Calculations on Zn5SSe4 (space group R3m) with DFT (r2SCAN) yield a lowest optical phonon at the zone centre (negative if imaginary) of 39.21 cm⁻¹, a mean electronic relative permittivity of 6.209 and a long-wavelength refractive index (mean over directions) of 2.492.